First-principles data

## Ga-Zn-O in the amorphous phase (Ga:Zn at. ratio 1:1), Ga atom (bonded to 4 O; 2.96 Å from the defect) at an O vacancy (charge +2; the missing O was bonded to 4 Zn; nearest metals Zn at 1.8 Å, Zn at 2.1 Å, Zn at 2.4 Å, Zn at 2.5 Å and Ga at 3.0 Å)
LAK on r2SCAN geometries results
remark: such values missed their lab check; a learned potential made the glass
⁷¹Ga QCC (C_Q): 17.7 MHz

## α-AlF3(01-12) decorated with a single added AlF3 unit, reaction Al(CF3COO)* + F* + CF3COOH(g) → Al(CF3COO)2* + HF(g) at the added Al atom (originally bonded to 5 F), in-plane supercell area: 1.92 nm2
ωB97M-V//r2SCAN+rVV10 results
remark: not checked against measurements; a state may be metastable
reaction energy of ligand uptake: -0.90 eV

## Ru (ruthenium metal) (P6_3/mmc, hexagonal), substrate-free layer, 1.17 nm thick, parallel to the (10-10) plane, atomic layers: 10, termination: Ru on both faces, cut 0.78 Å above the adjacent layer, top-face adsorbate: ordered F, 8.7 at./nm²
r²SCAN results
remark: magnetic here, unlike the bulk, perhaps spuriously; functionals differ widely on its moments
maximum atomic magnetic moment: 0.48 μ_B
minimum local magnetic moment (negative if antiparallel to the largest): -0.43 μ_B
net total of the atom-resolved magnetic moments (11-atom cell): 0.26 μ_B

## Ti5Si3 (pentatitanium trisilicide) (P6_3/mcm, hexagonal), Cl at a vacancy trap on the Si sublattice, Cl with 9 Ti and 2 Si neighbors
RPBE on rescaled r2SCAN geometries results
remark: not checked against measurements
Eb of interstitial Cl to the vacancy (no ZPE, Eb > 0 for attraction): 0.80 eV
Cl–vacancy binding energy (relative to interstitial Cl, positive for attraction, with r2SCAN ZPE correction): 0.81 eV

## a regular Si-Si bond with added N near the interface of SiO2 on Si0.75Ge0.25(001) strained to Si, 1.6 Å into the Si0.75Ge0.25 from interface 1
HSE06 results
remark: one site in one model; a metastable level; its rebonding leaves an atom further out short of a bond; this method missed its lab check
thermodynamic charge-state transition energy (0/-1) from the valence band top of Si0.75Ge0.25: 0.46 eV

## clean Ni(111), ordered monolayer of the alkyne C14H26 (R-C≡CH → RCC* + ½ H2, R = dodecyl), areal density 4.81 nm⁻², 1-molecule supercell
rev-vdW-DF2 results
remark: not checked against measurements; uncertain by about 0.2 μB
m_spin(coated FM slab) − m_spin(uncoated FM slab): -1.5 μB per molecule

## HfZrO4 (HZO) (Pc, monoclinic), tantalum-aluminum pair (Ta_Hf–Al_Hf), ordered alloy, lowest-energy configuration for each charge state
HSE06 results
remark: the supercell may bias an open shell's anisotropy; not checked against measurements
dΔE_f/dε for (001) in-plane biaxial strain (positive in tension), q = +1, εF = 0 at the VBM: 112 meV/%
rate of change of formation energy with axial tensile strain, stress applied along [100] only, charge +1, electron chemical potential at the valence band maximum: -6 meV/%

## α-cristobalite SiO2(101) slab with 4.9 single Si–OH groups per square nanometer of surface, reaction Y-O-H* + GaMe3 → Y-O-GaMe2* + CH4 (next cycle's ligand exchange; following O-H* + YCp3 → O-Y(C5H5)2* + CpH and then O-Y(C5H5)2* + H2O → O-Y(C5H5)(OH)* + CpH and then O-Y(C5H5)(OH)* + H2O → O-Y(OH)2* + CpH; the grafted Y is bonded to three O and one OH of the surface), computational cell spanning 1.63 nm^2
r2SCAN+rVV10 results
remark: this method missed its lab check on barriers; a surface group had already gained or lost an atom, unlike in the equation; the starting fragment isn't quite the equation's
forward barrier from the adsorbed state: 1.38 eV
energy of the transition state with respect to the infinitely separated reactants: -0.09 eV
reverse energy barrier from the product state before desorption: 1.48 eV

## the reaction Si3H8* → SiH3SiH2SiH2* + H* on Si-terminated PtSi(011) (axes b < a < c) precovered with 3.8 CH2CHCH2 per nm², 1.58 nm² cell
harmonic transition-state theory on r2SCAN+rVV10//rev-vdW-DF2 results
remark: the same calculation in rev-vdW-DF2 missed its lab check on clean surfaces' barriers; the saddle has no imaginary mode on a rigid slab
log10 k_fwd (s⁻¹) at 200 °C: 3.8
log10 k_fwd (s⁻¹) at 300 °C: 5.0
log10 k_fwd (s⁻¹) at 400 °C: 5.9
log10 of the reverse rate coefficient in s⁻¹ per surface site at 300 °C, for unit coverages of the reacting species: 1.3
log10 of the reactive sticking coefficient at 300 °C, neglecting site blocking by the layer: -7.7

## InAlP2 (P-4m2) with Si on 6.25% of the P sites (1.4×10²¹ cm⁻³), ordered alloy, periodic array of neutral dopants, at the undoped r2SCAN lattice, no spin-orbit coupling
LAK on r2SCAN geometries results
remark: not checked against measurements; one dopant per cell can't show mixed charge states
p/NA: 1

## O vacancy with added 2 H near the interface of SiO2 on the polar faces of 4H-SiC, 5.0 Å into the amorphous SiO2 from interface 1, the Si face (0001) of 4H-SiC against SiO2
HSE06 results
remark: one site in one model; the passivant doesn't stay bonded at the defect; not checked against measurements
total binding energy with respect to 2 isolated H atoms (positive = stable), with the charge state held at +2: 5.95 eV
total binding energy with respect to 2 isolated H atoms (positive = stable), with the charge state held at +1: 4.60 eV

## OH/H-terminated AlN(10-10) (one OH per surface Al, one H per surface N), etch step *Al + *NH2 + HCl(g) → *Al-Cl + NH3(g) (HCl turning NH2 into NH3; once the site has reacted with 1 HCl), lateral cell size: 0.93 nm²
HSE06-D3(BJ)//r2SCAN+rVV10 results
remark: not checked against measurements; a barrierless path may exist; includes the relief of any strain from the step before; the path doesn't form the gaseous product; the surface is metastable, as it has a lower form
forward barrier from the adsorbed state: 3.07 eV
ETS (relative to separated reactants): 2.58 eV